{"compound": "the aqueous cleavage of the Hf-O bond of Hf(OH)3-OHf(OH)3 (a cluster model of HfO2) by HF2⁻", "system": "no further explicit waters, etchant at 1 mol/L, a path on which the metal first binds the new group", "method": "ωB97M-V/C-PCM//B3LYP-D4", "remark": "this method missed its lab check; a structure keeps a stray imaginary mode; includes the metal's uptake of water; the metal may hold too few waters; with so few waters the separated reactants lie too high, so the etchant seems too reactive; forms with a further bridge, which can be much lower, were left out", "Gibbs energy of the third intermediate relative to the separated reactants (with the bond whole and a new group other than water on the metal, 25 °C) [kJ/mol]": -150.6}